Calculated properties

Cs2RbCa2Mo2O8(AsO4) [C2/c]
functional: r²SCAN
density: 4.06 g/cm³
energy above competing phases: 29 meV/atom
cohesive energy: 5.12 eV/atom